DFT results

Q: What does r2SCAN+rVV10 give for a (111)-oriented Ba₂H₄O surface (space group P2₁/m)?
A: The surface energy is 0.53 J/m².

Task: estimate the r2SCAN result for a (110)-oriented IrHfAs surface (space group Pnma).
Answer: surface energy 1.43 J/m²

Q: What does LDA give for the (10-12) surface of ZrN (space group P63/mmc)?
A: The surface energy is 2.41 J/m².

Task: estimate the r2SCAN result for a (101̄4)-oriented VTa₃P₄ surface (space group P6₃/mmc).
Answer: surface energy 2.28 J/m²

Task: estimate the r2SCAN result for the (011) surface of Hf12O23 (space group P1).
Answer: surface energy 1.39 J/m²

Task: estimate the r2SCAN+rVV10 result for a (001)-oriented PtRbCs₃Te surface (space group Pmc2₁).
Answer: surface energy 0.28 J/m²

Task: estimate the r2SCAN result for a (100)-oriented B₄AsP₃ surface (space group I4̄2m).
Answer: surface energy 2.08 J/m²

Q: What does r2SCAN give for a (061)-oriented Mg₅O₄Te surface (space group Cmcm)?
A: The surface energy is 0.62 J/m².

Q: What does r2SCAN+rVV10 give for a (010)-oriented Mn₂Bi₃SbSeS₇ surface (space group Cm)?
A: The surface energy is 0.62 J/m².

Task: estimate the r2SCAN result for a (111̄)-oriented Ta₄Ir₄Sr₇NaO₂₄ surface (space group P1).
Answer: surface energy 1.47 J/m²

Task: estimate the r2SCAN+rVV10 result for the (001) surface of RbPtGa4Ge2 (space group P4/mmm).
Answer: surface energy 0.48 J/m²

Task: estimate the r2SCAN result for a (001)-oriented Ti₂OTe₂ surface (space group I4/mmm).
Answer: surface energy 0.05 J/m²

Task: estimate the r2SCAN result for a (100) slab of strontium hafnium oxide (SrHfO₃) (space group Pnma).
Answer: surface energy 1.43 J/m²

Task: estimate the r2SCAN result for the (10-1) surface of Cs15LiPd8I16Cl32 (space group C2).
Answer: surface energy 0.15 J/m²

Q: What does r2SCAN give for the (100) surface of AgGaOS (space group P21/c)?
A: The surface energy is 0.26 J/m².

Task: estimate the r2SCAN result for a (100)-oriented Ru₄WSc₃ surface (space group P4/mmm).
Answer: surface energy 2.44 J/m²